Calculated properties

ωB97X-D3(BJ) predicts that gaseous TiCl4(OH2) (name: aquatetrachlorotitanium) has a zero-point energy E_ZP of 0.844 eV, a lowest harmonic frequency of 68 cm^-1 and an ω_max (harmonic) of 3905 cm^-1.